Within r2SCAN, Zn2Rh4ZrMg in P4/mmm is found to have an optical reflectivity R at 450 nm of 52 %, an optical reflectivity R at 550 nm of 53 %, an optical reflectivity R at 633 nm of 56 % and an optical reflectivity R at 650 nm of 55 %. Au3Sc2Ca in P4/mmm was studied in r2SCAN, where its d_NN(Sc–Au) equals 2.85 Å and its d_NN(Ca–Au) equals 3.20 Å. AlAu5Cu in Cmcm was studied in r2SCAN, where its d_NN(Cu–Au) equals 2.56 Å and its d_NN(Au–Al) equals 2.61 Å. Within r2SCAN, Sn4RhNi3Ca2 in P-4m2 is found to have a compression modulus of 91 GPa. PtRb2As2 in Cmcm was studied in r2SCAN+rVV10, where its principal EFG component V_zz at the As site equals 14.0 ×10²¹ V/m², its η_Q(As) equals 0.16, its absolute value of the nuclear quadrupole coupling constant of arsenic equals 105 MHz and its highest As NQR frequency equals 52.9 MHz. Within r2SCAN+rVV10, C10H8ClN3O4 in P-1 is found to have an energy separation between the two highest valence bands of 0.07 eV. Bi2Ca4Te in I-42d was studied in r2SCAN+rVV10, where its volume equals 31.1 Å3/atom. InYbCs2I6 in Fm-3m was studied in r2SCAN+rVV10, where its average Cs Bader charge equals 0.87 e, its average Yb Bader charge equals 1.63 e, its average In Bader charge equals 0.83 e and its average I Bader charge equals -0.70 e. Within r2SCAN, Ho2Ru2O7 in Fd-3m is found to have a shear modulus of 99.0 GPa, a modulus of elasticity of 257 GPa, a Poisson's ratio of 0.30, a mass per unit volume of 8.28 g/cc, a bulk modulus B of 215 GPa and a universal anisotropy index A^U of 0.00. SrCr3O13P3 in P21/m was studied in HSE06, where its largest unsigned sphere-projected magnetic moment among chromium sites equals 2.48 μB. Within r2SCAN+U+rVV10, VInTl2Br6 in P-1 is found to have a conduction-band density-of-states effective mass of 3.5 m0, a N_c at 300 K of 1.7e+20 cm^-3, a gap to the next-higher conduction band in the same spin channel of 1.21 eV, a hole effective mass m_p* of 1.3 m0, a m_dh* of 1.9 m0 and a N_v at 300 K of 6.6e+19 cm^-3. Within r2SCAN, BiRh5Mg6 in Immm is found to have a L* (CIELAB colour) of 83, a CIELAB a* (+ red, − green) of 0.00, a CIE b* of 9 and a CIE 1976 a,b chroma of 9.